Simulation summary

r²SCAN on r²SCAN+rVV10 geometries gives reacted acetic acid (turned into C3H7O2 (with CH3 from the slab, on Si)) on α-cristobalite SiO2(101) with 2.4 OSiMe3 and 2.4 OH per nm² (coverage 0.61 per nm²) (remark: one of several forms of this termination; other products may be lower) a vacuum-level shift upon adsorption (vs. the adsorbate-free surface) of -0.18 eV.